DFT results

[r2SCAN with HSE06 band edges] sinoite (disilicon dinitride oxide), Ti_{i} center, optimal growth conditions for doping, Ti at -1.62 eV on a chemical-potential scale where the pure element is 0 (remark: a lower state may be missing; an unsure finite-size correction; not checked against measurements): formation energy with Fermi level at valence band top (charge +3) = -3.64 eV, formation energy with Fermi level at valence band top (charge +2) = -2.65 eV, formation energy with Fermi level at valence band top (charge -3) = 22.25 eV, formation energy with Fermi level at valence band top (charge -4) = 29.33 eV, formation energy with Fermi level in mid gap = 3.97 eV
[HSE06] Zn-doped wurtzite GaN with 6.25% cation substitution and compensating N vacancies on 2.08% of N sites, fully relaxed, single Ga45Zn3N47 SQS (remark: not checked against measurements): lattice constant a = 3.199 Å, lattice constant c = 5.193 Å
[HSE06 on r2SCAN geometries] silicon carbide (SiC) in P6_3mc, hexagonal, fluorine replacing carbon at the silicon-core 90° Shockley partial basal dislocation, 4H polytype, Burgers vector 1/3⟨1-100⟩, line along ⟨11-20⟩, glide plane (0001), core structure: glide set, with the double-period reconstruction, one defect per 12.3 Å of line (remark: the same calculation in r2SCAN missed its lab check in Si): binding energy to the dislocation (positive if they attract, Fermi level 0.6 eV above the valence band) = 1.28 eV, binding energy to the dislocation (positive if they attract, Fermi level 2.91 eV above the valence band) = 3.55 eV
[transition-state theory on optB88-vdW//r2SCAN+rVV10] bare Ru(0001), reaction Ru(tmm)(CO)3 → C7H5O3Ru* + H* (by C-H scission; Ru(tmm)(CO)3 = tricarbonyl(trimethylenemethane)ruthenium) at a full inhibitor layer of ethanethiol (bound by EtSH → C2H5S* + ½ H2; 6.3 per nm²), 1.57 nm² cell, gas at 10 Pa (remark: not checked against measurements; a higher saddle may lie on the way; assumes that the H is carried off; the inhibitors move aside, over an unknown barrier; with estimated vibrations): log10 of the net rate per site in s⁻¹, ignoring competing reactions (150 °C) = -31.9, log10 of the net rate per site in s⁻¹, ignoring competing reactions (250 °C) = -26.0, log10 of the net rate per site in s⁻¹, ignoring competing reactions (350 °C) = -22.0
[r2SCAN+rVV10] wz-GaN:Zn,Hf with 8.33% Zn and 8.33% Hf as percentages of all cation sites, (0001) film, 0% epitaxial strain, one Ga40Zn4Hf4N48 SQS supercell (remark: not checked against measurements): static permittivity perpendicular to c (at fixed strain) = 10.12, static permittivity along c (at fixed strain) = 12.41
[PBEsol] perovskite-type SrTiO3 with 1 Ti atom and 2 O atoms removed from a cell of 4 formula units, lowest-energy configuration found, zero stress, space group P1, pseudocubic axes with a ≤ b ≤ c (remark: the same calculation in PBEsol on the r2SCAN+rVV10 structure missed its lab check): optical permittivity along a = 4.44, optical permittivity along b = 4.57, optical permittivity along c = 4.56
[scalar-relativistic r2SCAN] isolated neutral Mg–Cr diatomic system, lowest state found, positive when the dipole vector (− to +) points toward Cr: dipole moment (1.6 Å apart) = 0.20 D, dipole moment (1.8 Å apart) = 0.40 D, dipole moment (2 Å apart) = 0.52 D, dipole moment (2.2 Å apart) = 0.57 D, dipole moment (2.4 Å apart) = 0.55 D, dipole moment (2.6 Å apart) = 0.50 D
[r2SCAN+rVV10] (100) LiF, reaction Li(CO)* + F* → Li vacancy + LiF(CO)(g) at a top Li atom (originally bonded to 5 F), A = 1.18 nm² per surface cell (remark: not checked against measurements): desorption energy of the etch product = 3.94 eV
[r2SCAN + transition-state theory with a kT/h prefactor] O-vacancy defect near the interface of an amorphous HfO2 film on amorphous InGaZnO4, 2.0 Å into the amorphous InGaZnO4 from interface 2, total charge +1, reaction: H in the O vacancy → the vacancy + H on a nearby anion (remark: one path at one site in one model; not checked against measurements): log10 of the zero-point-corrected reverse rate per second (at 125 °C) = -4.4, log10 of the zero-point-corrected reverse rate per second (at 400 °C) = 2.9
[rev-vdW-DF2] the reaction cyclo[CH2CH2CH2CHCH2CH2CHCH]* → cod* + H* on Si-terminated IrSi(011) (axes b < a < c), cod: 1,5-cyclooctadiene: C-H distance in the transition state (breaking bond) = 1.81 Å, magnitude of the transition state's imaginary frequency (rigid slab) = 142 cm-1, net Bader charge on the adsorbate in the transition state = -0.91 e, zero-point correction to the forward barrier = -0.12 eV
[PBEsol on r2SCAN geometries] Ti3AlC(001)/a-HfO2/Ti3AlC(001) stack, model's 8 Al atoms bonded to twelve Ti in the electrode in a stack (remark: atoms' shifts narrowly missed their lab check; one small model of the interface; the stack's own moments are left out; the frozen core made Al's shifts 12% off in test molecules): mean initial-state Al 2p binding-energy shift (relative to the mean line inside the electrode) = 0.00 eV, lowest initial-state Al 2p binding-energy shift (relative to the mean line inside the electrode) = -0.06 eV, highest initial-state Al 2p binding-energy shift (relative to the mean line inside the electrode) = 0.07 eV
[RPBE] cobalt (Co) in P6_3/mmc, hexagonal, B_{i} center, FM order, global-minimum site, CN(B–Co) = 6: shortest B-Co distance = 1.91 Å, distance of B from the nearest ideal Co site = 1.77 Å